Computed values

Ti₂AlAuO₆ (space group P4/mmm, tetragonal), at 12 GPa by OFR2 (remark: doubtful: the average over energy may be far from the value at the Fermi level itself, and can even change the other way) -> near-Fermi-level density of states (DOS, window half-width ≈ 0.2 eV) 0.202 states/eV per atom
NiSrGe₂ (space group Cmcm, orthorhombic) by TM -> near-Fermi-level density of states (DOS, window half-width ≈ 0.2 eV) 0.518 states/eV per atom
SnUS (space group P4/nmm, tetragonal) by HSEsol -> near-Fermi-level density of states (DOS, window half-width ≈ 0.2 eV) 0.347 states/eV per atom, spin polarization near EF 38.39 %, largest local spin magnetic moment μ_spin 2.021 μB
HfTi2C2 (space group P3m1), at 5 GPa by WC -> near-Fermi-level density of states (DOS, window half-width ≈ 0.2 eV) 0.386 states/eV per atom
Ni₄Pt₃Fe (space group Immm, orthorhombic) by DFT-PBEsol -> near-Fermi-level density of states (DOS, window half-width ≈ 0.2 eV) 1.112 states/eV per atom, spin polarization near EF -55.29 %, largest local spin magnetic moment μ_spin 3.017 μB
Sn₄CuAg₄Au (space group Pm, monoclinic), +1% biaxial strain in the (100) plane, other dimensions held by DFT-PBEsol -> near-Fermi-level density of states (DOS, window half-width ≈ 0.2 eV) 0.323 states/eV per atom, strain energy Es 2.042 meV/atom, average in-plane stress (tensile positive) 1.660 GPa
AlNiCo₂ (space group P4/mmm, tetragonal) by DFT-r2SCAN -> near-Fermi-level density of states (DOS, window half-width ≈ 0.2 eV) 0.659 states/eV per atom, mean Fermi speed 2.543 10⁵ m/s, spin polarization near EF -62.61 %, largest local spin magnetic moment μ_spin 1.683 μB
IrFeYSi₂ (space group I4̄m2, tetragonal) by MN12-L -> near-Fermi-level density of states (DOS, window half-width ≈ 0.2 eV) 0.392 states/eV per atom